With HSE06 hybrid DFT, we obtain for a (101) slab of SrMgSi (Pnma, orthorhombic) (SrSi termination above Sr, from the bulk band edges) an EA of 2.19 eV.